Ir₃S₈ (R3̄, no. 148)
functional: DFT (r2SCAN)
remark: without LO-TO splitting
highest zone-center phonon: 433 cm⁻¹

zinc-blende boron monophosphide, -1% strain applied along the [110] axis
functional: GFN1-xTB (tight binding)
energy relative to the unstrained cell: 1.242 meV/atom
uniaxial stress, positive in tension: -3.372 GPa

Cu₂GaAlTe₄ (I4̄, no. 82)
functional: DFT-PBEsol
remark: doubtful
static dielectric constant: 13.8

ScTi₃N₄ (Pm3̄m, no. 221)
functional: DFT (r2SCAN)
volume: 9.9 Å³ per atom

LuSc₂In₂N₅ (Imm2, no. 44)
functional: DFT (r2SCAN)
density: 7.635 g/cm³
mean distance to the nearest neighbour: 2.278 Å
lattice constant a: 3.272 Å
lattice constant b: 4.630 Å
lattice constant c: 16.21 Å
mean distance from the Lu site to its 6 nearest neighbours: 2.331 Å

Li₂Ba₂BiAs (P6̄m2, no. 187)
functional: hybrid DFT (HSE06)
calculated band gap: 1.18 eV

SrCaPt3Zn (R3m)
functional: DFT-PBEsol
remark: without LO-TO splitting
highest zone-center phonon: 228 cm⁻¹

Sr₂CuSn₃ (Cm, no. 8)
functional: MACE-MPA-0 (machine-learned potential)
shear modulus (Hill average): 15.10 GPa
Young's modulus (Hill average): 39.94 GPa
Poisson's ratio (Hill average): 0.322
longitudinal speed of sound in a polycrystal: 3.127 km/s
transverse speed of sound in a polycrystal: 1.601 km/s
elastic Debye temperature: 176.0 K

SnPtS₄ (P3̄m1, no. 164), P = 2 GPa
functional: r2SCAN+D3(BJ)
calculated band gap: 0.89 eV

half-Heusler VCoSb, P = 2.5 GPa
functional: MS-PBEl
volume: 15.9 Å³ per atom

NaAgN2O6 (R-3)
functional: PBEsol+D3(BJ)
transverse speed of sound in a polycrystal: 1.893 km/s
elastic Debye temperature: 276.3 K

KScSe₂ (P3̄m1, no. 164)
functional: PBEsol on HSE06 bands with spin–orbit coupling
hole mobility at 300 K (mean over directions): 45.72 cm²/(V s)
hole mobility at 300 K (in the basal plane): 63.34 cm²/(V s)
hole mobility at 300 K (along c): 10.49 cm²/(V s)

chalcopyrite cadmium tin diarsenide
functional: N12
remark: without LO-TO splitting
highest zone-center phonon: 223 cm⁻¹

TaAu₄ (I4/m, no. 87)
functional: AM05
calculated band gap: 0.00 eV

BaSrF2 (R-3m)
functional: DFT (LDA)
volume: 26.4 Å³ per atom

Sc₂N (I4₁/amd, no. 141)
functional: hybrid DFT (HSE06)
remark: doubtful: it includes the strain energy of another functional's geometry
formation energy: -1.35 eV per atom